Computed values

[DFT-r2SCAN] orthorhombic In3Ag8Sr3 (Immm, orthorhombic): 4d orbital population per Ag atom (occupied states) = 9.9, occupied Ag 4d band center relative to the Fermi level = -4.91 eV, 5s orbital population per In atom (occupied states) = 1.4, occupied In 5s band center relative to the Fermi level = -5.41 eV, 5p orbital population per In atom (occupied states) = 2.5, occupied In 5p band center relative to the Fermi level = -2.70 eV
[r2SCAN+rVV10] monoclinic KCd3Cl7·4H2O (P2_1/m, monoclinic): 1s orbital population per H atom (occupied states) = 0.4, occupied H 1s band centre relative to the VBM = -6.82 eV, 3p orbital population per Cl atom (occupied states) = 5.7, occupied Cl 3p band centre relative to the VBM = -1.33 eV
[DFT-r2SCAN] orthorhombic In4Ba3Ge4 (Immm, orthorhombic): 5p orbital population per Ba atom (occupied states) = 5.9, occupied Ba 5p band center relative to the Fermi level = -14.08 eV, 5s orbital population per In atom (occupied states) = 1.3, occupied In 5s band center relative to the Fermi level = -5.24 eV, 5p orbital population per In atom (occupied states) = 2.0, occupied In 5p band center relative to the Fermi level = -3.58 eV
[DFT-r2SCAN] trigonal V2FrSbO8 (P-3, trigonal): 2p orbital population per O atom (occupied states) = 4.9, occupied O 2p band centre relative to the VBM = -1.90 eV